{"formula": "α-cristobalite SiO₂(101) surface with 4.9 single silanols/nm²", "case": "etch step (*O)SiF(CH3)2 + HF(g) + H2O(g) → *OH + H2O(g) + SiF2(CH3)2(g) (HF breaking the last Si-O back bond, with H2O as the proton's relay), 1.63 nm² slab model", "xc": "RPBE//r2SCAN+rVV10", "remark": "r2SCAN+rVV10 missed its lab check on barriers", "E(TS) − E(adsorbed reactants) [eV]": 1.21, "barrier height relative to the separated reactants [eV]": 0.47, "E(TS) − E(adsorbed products) [eV]": 1.17, "maximum energy increase from any state to any later state along the reaction path, counting desorption [eV]": 1.21}